Calculated properties

Task: estimate the Stillinger-Weber (force field) result for ZnHg2Cd3Se6 (P3m1, no. 156).
Answer: arithmetic mean of the Voigt and Reuss shear moduli 25.94 GPa, E_VRH 67.26 GPa, elastic constant C11 95.27 GPa, elastic constant C12 39.21 GPa, elastic constant C13 33.88 GPa and elastic constant C33 92.00 GPa

Task: estimate the r2SCAN result for PbRb2Sb2 (Ibam, no. 72).
Answer: arithmetic mean of the Voigt and Reuss shear moduli 5.03 GPa, E_VRH 13.52 GPa, ν_VRH 0.344, longitudinal wave speed cL in a polycrystal 2.154 km s⁻¹ and isotropic aggregate VS 1.051 km s⁻¹

Task: estimate the PET-OMAD-S (machine-learned potential) result for GaLu4In3 (P4/mmm, no. 123).
Answer: arithmetic mean of the Voigt and Reuss shear moduli 31.29 GPa, E_VRH 81.19 GPa, elastic constant C11 97.72 GPa, elastic constant C12 38.01 GPa, elastic constant C13 59.58 GPa and elastic constant C33 95.17 GPa

Q: What does MACE-MPA-0 (machine-learned potential) give for Cd2La2Ge (Cmcm, no. 63)?
A: The arithmetic mean of the Voigt and Reuss shear moduli is 20.63 GPa, the E_VRH is 54.13 GPa, the ν_VRH is 0.312, the longitudinal wave speed cL in a polycrystal is 3.355 km s⁻¹, the isotropic aggregate VS is 1.755 km s⁻¹ and the Debye temperature from elastic wave velocities is 191.3 K.

Q: What does PBEsol give for MoBaS3 (Pm-3m, no. 221) (remark: doubtful)?
A: The arithmetic mean of the Voigt and Reuss shear moduli is 37.75 GPa, the E_VRH is 100.3 GPa, the elastic constant C11 is 146.1 GPa, the elastic constant C12 is 73.58 GPa, the ν_VRH is 0.329 and the longitudinal wave speed cL in a polycrystal is 5.378 km s⁻¹.

Task: estimate the PBEsol result for Al4N3P (Cm).
Answer: arithmetic mean of the Voigt and Reuss shear moduli 77.18 GPa, E_VRH 197.8 GPa, median ħω of optical transitions 6.335 eV, ν_VRH 0.282 and theoretical Vickers hardness (Hv, empirical model) 11.65 GPa

Q: What does MACE-MPA-0 (machine-learned potential) give for Co3Ga2 (P4/mmm)?
A: The arithmetic mean of the Voigt and Reuss shear moduli is 73.48 GPa, the E_VRH is 194.3 GPa, the elastic constant C11 is 229.6 GPa, the elastic constant C12 is 158.1 GPa, the elastic constant C13 is 157.2 GPa and the elastic constant C33 is 237.0 GPa.

Q: What does SevenNet-0+D3(BJ) (machine-learned potential) give for NaTiPO5 (C2/c)?
A: The arithmetic mean of the Voigt and Reuss shear moduli is 53.22 GPa, the E_VRH is 134.3 GPa, the ν_VRH is 0.262, the longitudinal wave speed cL in a polycrystal is 7.023 km s⁻¹, the isotropic aggregate VS is 3.990 km s⁻¹ and the Debye temperature from elastic wave velocities is 588.7 K.

Q: What does PET-OMat-S (machine-learned potential) give for InOsHf2 (P4/mmm, no. 123)?
A: The arithmetic mean of the Voigt and Reuss shear moduli is 42.11 GPa, the E_VRH is 113.6 GPa, the elastic constant C11 is 236.2 GPa, the elastic constant C12 is 89.28 GPa, the elastic constant C13 is 93.09 GPa and the elastic constant C33 is 140.1 GPa.

Task: estimate the GFN1-xTB (tight binding) result for hcp tin.
Answer: arithmetic mean of the Voigt and Reuss shear moduli 73.04 GPa, E_VRH 193.6 GPa, total energy with respect to the I4/mmm structure -59.09 meV per atom, ν_VRH 0.326, longitudinal wave speed cL in a polycrystal 5.360 km s⁻¹ and isotropic aggregate VS 2.726 km s⁻¹
In experiments on Sn (I41/amd), the shear modulus is 20 GPa, the Young's modulus is 49.9 GPa (cast), the Poisson's ratio is 0.34 (polycrystal, rolled) and the transverse speed of sound is 1.67 km/s (298 K). In experiments on Sn (phase not stated), the longitudinal speed of sound is 3.32 km/s (plate (bulk) velocity).

Q: What does SevenNet-0 (machine-learned potential) give for IrMg2O4 (P2/m, no. 10)?
A: The arithmetic mean of the Voigt and Reuss shear moduli is 60.10 GPa, the E_VRH is 155.0 GPa, the ν_VRH is 0.289, the longitudinal wave speed cL in a polycrystal is 5.542 km s⁻¹, the isotropic aggregate VS is 3.018 km s⁻¹ and the Debye temperature from elastic wave velocities is 451.2 K.

Q: What does PET-OMat-S (machine-learned potential) give for Nb3Ta4 (I4/mmm, no. 139)?
A: The arithmetic mean of the Voigt and Reuss shear moduli is 19.88 GPa, the E_VRH is 57.50 GPa, the elastic constant C11 is 227.3 GPa, the elastic constant C12 is 154.6 GPa, the elastic constant C13 is 154.4 GPa and the elastic constant C33 is 226.4 GPa.

Q: What does MACE-MPA-0+D3(BJ) (machine-learned potential) give for antimony selenobromide (P63mc, no. 186)?
A: The arithmetic mean of the Voigt and Reuss shear moduli is 9.83 GPa, the E_VRH is 25.36 GPa, the elastic constant C11 is 44.97 GPa, the elastic constant C12 is 25.05 GPa, the elastic constant C13 is 8.96 GPa and the elastic constant C33 is 23.04 GPa.

Q: What does PET-OMat-S (machine-learned potential) give for Cd3Pu (Pm-3m, no. 221) (remark: not the ground state)?
A: The arithmetic mean of the Voigt and Reuss shear moduli is 11.48 GPa, the E_VRH is 31.30 GPa, the highest zone-center phonon frequency of the computed cell is 105.3 cm-1 and the ν_VRH is 0.363.

Task: estimate the rev-vdW-DF2 result for BaPbCl (R-3m).
Answer: arithmetic mean of the Voigt and Reuss shear moduli 14.17 GPa, E_VRH 37.03 GPa, elastic constant C11 51.70 GPa, elastic constant C12 28.31 GPa, elastic constant C13 21.51 GPa and elastic constant C33 43.64 GPa

Task: estimate the PBEsol result for CrCoSc2O6 (R-3, no. 148).
Answer: arithmetic mean of the Voigt and Reuss shear moduli 86.21 GPa, E_VRH 221.8 GPa, elastic constant C11 366.3 GPa, elastic constant C12 167.1 GPa, elastic constant C13 108.2 GPa and elastic constant C33 184.2 GPa